DFT results

Mg2Al2C2S in R-3m was studied in HSE06+D3, where its calculated least direct gap equals 3.70 eV, its density equals 3.03 g/cm³ and its energy above competing phases equals 34 meV/atom.

A (210)-oriented surface of Co2NiB in Pnma, orthorhombic was studied in r²SCAN, where its surface energy equals 2.73 J/m2.

layered LCO (element: O, hole: half) was studied in r²SCAN, with half a hole, where its first inflection of the O K edge with half a hole equals 530.7 eV, its first peak of the O K edge with half a hole equals 531.1 eV, its cross-section at the first peak of the O K edge with half a hole equals 2.214 Mb and its tallest peak of the O K edge with half a hole equals 531.1 eV.

Within HSE, SrO2 in C2/c is found to have a calculated band gap of 5.08 eV.